DFT results

Compound & Space group & Case & Method & Remark & Calculated energy band gap [eV] \\
\hline
tetragonal MnNiRhTa & I-4m2, No. 119 & uniaxial ε_[001] = +1.5%, ε$_⊥$ = 0 & HSE06 & doubtful: it relaxed to a cell whose proportions differ from the given one's by over 8% & 0.00 \\